When Au5InP [P4/mmm] is calculated with PET-OMat-S (machine-learned potential), the frequency of the lowest Γ-point optical mode (negative values denote imaginary frequencies) is 20.41 1/cm. When VB4 [Immm] is calculated with PET-OMat-S (machine-learned potential), the frequency of the lowest Γ-point optical mode (negative values denote imaginary frequencies) is 417.4 1/cm. When TiVAs [P4/nmm] is calculated with MACE-MPA-0 (machine-learned potential), the frequency of the lowest Γ-point optical mode (negative values denote imaginary frequencies) is 76.76 1/cm. When Sc2AlN3 [C2/m] (on the lattice of Sc2GaN3) is calculated with PBEsol, the frequency of the lowest Γ-point optical mode (negative values denote imaginary frequencies) is 105.6 1/cm.